DFT results

crystal; symmetry; case; method; remark; result
gas-phase reaction W(nPr)Cl5 → WCl5 + nPr; -; -; a collision-limit estimate on ωB97M(2)//PBE0-D3(BJ); "not checked against measurements; spin-orbit coupling is treated only roughly"; "log10 of the upper-bound first-order rate constant (s⁻¹) in the high-pressure limit at 200 °C 7.5; log10 of the upper-bound first-order rate constant (s⁻¹) in the high-pressure limit at 300 °C 9.7; log10 of the upper-bound first-order rate constant (s⁻¹) in the high-pressure limit at 400 °C 11.2"
one Re atom on free-standing monolayer 1T-PtSe2 with one Se vacancy in the upper face; -; where it lands from above; r2SCAN+rVV10; this method missed its lab check; height relative to the layer mid-plane (negative below) 1.24 Å
fcc Ir; Fm-3m; Ga on Ir's site next to a vacancy of Ir, in the lowest form on its migration path; DFT (PBEsol); this method missed its lab check; "minimum principal component of the elastic dipole tensor (positive = expansive) -12.7 eV; middle principal value of the elastic dipole tensor P_ij (positive = expands the crystal) -11.9 eV; largest eigenvalue of the defect force-dipole tensor (positive when the defect expands the lattice) -10.9 eV"
non-crystalline InGaZnO4 formed by cooling at 3 kelvin per picosecond; -; "Ga atom (neighbours O at 1.81, 1.93, 1.97, 1.98 and 2.00 Å; nearest metal Zn at 3.09 Å; 3.71 Å from the defect) at interstitial H (charge +1; as a hydroxyl; nearest metals Zn at 2.4 Å, Zn at 2.5 Å, In at 2.7 Å, Ga at 2.7 Å and Zn at 2.8 Å)"; DFT (r2SCAN); "such values missed their lab check; a learned potential made the glass; includes a lasting rearrangement of the glass"; "C_Q(⁷¹Ga) -3.2 MHz; η_Q 0.86"
wurtzite ZnO; P6_3mc, #186; pair made of a N atom occupying an O lattice site and a N atom occupying an O lattice site, charge +1, spin 1/2, about C1 symmetry, nucleus: Zn with 3 O at 1.91 to 1.93 Å and 1 N at 2.10 Å, 2.1 Å from the atom with the most spin; hybrid DFT (HSE06); "this charge is never the stable one; the isotropic part lacks core polarization"; "a_iso(⁶⁷Zn) 18.7 MHz; b(⁶⁷Zn) (hyperfine convention A∥ = a + 2b) 3.03 MHz"
ScAg2In; Fm-3m, #225; after r2SCAN structural relaxation; r2SCAN + Boltzmann transport with a constant mean free path; not checked against measurements; "transverse Lorentz-force magnetoresistance Δρ/ρ (mean over three axes, B × MFP = 100 T nm) 1.4 %; transverse Lorentz-force magnetoresistance Δρ/ρ (mean over three axes, B × MFP = 1000 T nm) 49 %; longitudinal orbital MR ratio [ρ(B) − ρ(0)]/ρ(0) at Bℓ = 100 T nm, three-axis mean 0.83 %; longitudinal orbital MR ratio [ρ(B) − ρ(0)]/ρ(0) at Bℓ = 1000 T nm, three-axis mean 13 %"
aqueous oxidation of the Si-H bond of Si(SiH3)2F-H (a cluster model of silicon) by H2O2 with HF; -; 3 extra explicit H2O, preassociated etchant at 1 mol/L, concerted oxidation; PBE0-D3(BJ)/SMD//B3LYP-D4; this method missed its lab check; "Gibbs free energy of association of the separated reactants into the reactant complex at 25 °C 23.0 kJ/mol; ΔG‡ vs separated reactants (Si–O and H–O formation, Si–H and O–O cleavage, transfer of 4 H, 25 °C) 90.9 kJ/mol; Gibbs energy ΔG of the post-reactive complex relative to the reactants at infinite separation (25 °C) -424.8 kJ/mol"
IrAl; Pm-3m, #221; substitutional Co on the Al sublattice at an anti-phase boundary on (110), 1/2[1-11] translation, with the structure then moved off ideal parallel to the fault plane; DFT (r2SCAN); "an electronic state is unsure; a structure wasn't relaxed in its final electronic state"; "magnetic moment of Co at the site nearest the fault plane 2.11 Bohr magnetons; local magnetic moment on Co in the bulk-like region away from the fault 2.04 Bohr magnetons"